{"formula": "a-InGaZnO4 (cooling rate 270 K/ps)", "case": "O atom (bonded to 3 In and 1 Zn; to 2 In and 2 Zn without the defect; 3.78 Å from the defect) at an O vacancy (charge +2; the missing O was bonded to 1 In, 1 Ga and 2 Zn; nearest metals Zn at 1.6 Å, In at 2.3 Å, Zn at 2.3 Å, Ga at 2.7 Å and In at 3.4 Å)", "xc": "r2SCAN", "remark": "such values missed their lab check; a learned potential made the glass", "C_Q(¹⁷O) [MHz]": 3.16, "quadrupolar asymmetry": 0.87}
{"formula": "amorphous In-Zn-O with In:Zn = 1:3", "case": "O atom (bonded to 1 In and 3 Zn; 3.85 Å from the defect) at interstitial H (charge -1; as a hydroxyl; nearest metals Zn at 2.2 Å, Zn at 2.3 Å, In at 2.5 Å, In at 2.6 Å and In at 2.6 Å)", "xc": "r2SCAN", "remark": "such values missed their lab check; a learned potential made the glass; it may ionize in a larger cell; metals trap two of the electrons, and in HSE06 such forms are almost never as stable as charge +1; includes a lasting rearrangement of the glass", "C_Q(¹⁷O) [MHz]": 2.08, "quadrupolar asymmetry": 0.73}
{"formula": "amorphous indium gallium zinc oxide with an atomic ratio of In:Ga:Zn = 2:1:1", "case": "O atom (bonded to 1 In and 2 Ga; 2.72 Å from the defect) at an O vacancy (charge 0; the missing O was bonded to 2 In and 1 Ga; nearest metals In at 1.6 Å, In at 1.8 Å, In at 2.7 Å, Ga at 2.8 Å and Ga at 3.4 Å)", "xc": "LAK on r2SCAN geometries", "remark": "such values missed their lab check; a learned potential made the glass", "C_Q(¹⁷O) [MHz]": 4.33}
{"formula": "amorphous In-Ga-Zn oxide (In:Ga:Zn = 1:4:1)", "case": "O atom (bonded to 2 Ga and 1 Zn; 3.31 Å from the defect) at an O vacancy holding two H (charge +2; as one H on metal and a hydroxyl; the missing O was bonded to 3 Ga; nearest metals Ga at 1.8 Å, Ga at 2.4 Å, Ga at 2.8 Å, Ga at 2.9 Å and Ga at 3.1 Å)", "xc": "LAK on r2SCAN geometries", "remark": "such values missed their lab check; a learned potential made the glass", "C_Q(¹⁷O) [MHz]": 4.37}
{"formula": "amorphous indium gallium zinc oxide with an atomic ratio of In:Ga:Zn = 2:2:1", "case": "O atom (of a hydroxyl; neighbours Ga at 1.87 Å (which has 4 O), Ga at 2.05 Å (5 O); H at 0.997 Å; 1.0 Å from the defect) at interstitial H (charge +1; as a hydroxyl; nearest metals Ga at 2.2 Å, Ga at 2.5 Å, Ga at 2.7 Å, In at 2.8 Å and Ga at 3.3 Å)", "xc": "LAK on r2SCAN geometries", "remark": "such values missed their lab check; a learned potential made the glass; the sign means little, as η is near 1", "C_Q(¹⁷O) [MHz]": 4.81, "quadrupolar asymmetry": 0.99}
{"formula": "amorphous indium gallium zinc oxide with an atomic ratio of In:Ga:Zn = 3:1:1", "case": "O atom (bonded to 3 In at 2.09 to 2.14 Å), pristine structure from quench run 4", "xc": "r2SCAN with semicore states", "remark": "such values missed their lab check; a learned potential made the glass", "C_Q(¹⁷O) [MHz]": 5.66}
{"formula": "amorphous indium gallium zinc oxide with an atomic ratio of In:Ga:Zn = 1:1:2", "case": "O atom (bonded to 2 In and 2 Zn; 3.54 Å from the defect) at interstitial H (charge +1; as a hydroxyl; nearest metals Ga at 2.4 Å, Zn at 2.5 Å, Zn at 2.6 Å, Zn at 2.8 Å and Ga at 2.9 Å)", "xc": "HSE06 on r2SCAN geometries", "remark": "such values missed their lab check; a learned potential made the glass", "C_Q(¹⁷O) [MHz]": 4.27}
{"formula": "amorphous In-Ga-O with In:Ga = 2:1", "case": "O atom (bonded to 3 In and 1 Ga; 3.33 Å from the defect) at an O vacancy (charge +2; the missing O was bonded to 1 In and 2 Ga; nearest metals Ga at 2.1 Å, In at 2.4 Å, Ga at 2.6 Å, In at 3.3 Å and In at 3.3 Å)", "xc": "LAK on r2SCAN geometries", "remark": "such values missed their lab check; a learned potential made the glass", "C_Q(¹⁷O) [MHz]": 1.32}